First-principles data

Within DFT-PBEsol, SrCaAu2Ga2 (space group P-3m1) (remark: without LO-TO splitting) is found to have an ω_max(Γ) of 208 cm^-1.
CaRuO4 (space group I41/a) (-0.5% biaxial strain in the (001) plane) was studied in DFT-HSE06 (remark: without LO-TO splitting), where its ω_max(Γ) equals 877 cm^-1.
Within DFT-r2SCAN, the lithium magnesium bromide Li₂MgBr₄ (space group No. 65) (remark: without LO-TO splitting) is found to have an ω_max(Γ) of 339 cm^-1.
Within PET-MAD-S 1.6 (machine-learned potential), Sc3ZrSb2 (space group P-4m2) (remark: without LO-TO splitting) is found to have an ω_max(Γ) of 267 cm^-1.
Mg₂PtAg intermetallic (space group No. 65) was studied in PET-MAD-S 1.6 (machine-learned potential) (remark: without LO-TO splitting), where its ω_max(Γ) equals 285 cm^-1.
the silver manganese oxide AgMnO₂ (space group No. 12) (-1% (100) biaxial strain) was studied in DFT-r2SCAN (remark: not the ground state; without LO-TO splitting), where its ω_max(Γ) equals 642 cm^-1.
Within DFT-r2SCAN, ordered Si₀.₅Sn₀.₂₅Ge₀.₂₅ (space group No. 9) (+2% uniaxial strain parallel to [001]) (remark: without LO-TO splitting) is found to have an ω_max(Γ) of 468 cm^-1.
TiCu2Al (space group Fm-3m) (+3% uniaxial strain along [110], other dimensions held) was studied in DFT-PBEsol (remark: without LO-TO splitting), where its ω_max(Γ) equals 292 cm^-1.
LaMnSbO6 (space group P312) was studied in DFT-r2SCAN (remark: without LO-TO splitting), where its ω_max(Γ) equals 692 cm^-1.
the rubidium lithium zirconium fluoride RbLiZrF₆ (space group No. 149) was studied in DFT-r2SCAN (remark: without LO-TO splitting), where its ω_max(Γ) equals 576 cm^-1.
Within DFT-PBEsol, PdPt₂Bi₂ intermetallic (space group No. 166) (-1% (0001) biaxial strain) (remark: without LO-TO splitting) is found to have an ω_max(Γ) of 162 cm^-1.
Within DFT-PBEsol, ordered In₀.₈Al₀.₂P (space group No. 119) (remark: without LO-TO splitting) is found to have an ω_max(Γ) of 406 cm^-1.
the indium telluride In₂Te (space group No. 166) (pressurized to 4 GPa) was studied in DFT-PBEsol (remark: without LO-TO splitting), where its ω_max(Γ) equals 148 cm^-1.
Hf4PdPt3Ge4 (space group P-43m) (on the lattice of Ti4PdPt3Ge4) was studied in DFT-r2SCAN (remark: without LO-TO splitting), where its ω_max(Γ) equals 253 cm^-1.
Within PET-OMAD-S (machine-learned potential), CuAu-ordered Ga₀.₅Al₀.₅N (+3.38% [100]/[001] shear strain) (remark: without LO-TO splitting) is found to have an ω_max(Γ) of 684 cm^-1.
OsPdP (space group F-43m) (on the lattice of OsPdAs) was studied in DFT-HSE06 (remark: without LO-TO splitting), where its ω_max(Γ) equals 264 cm^-1.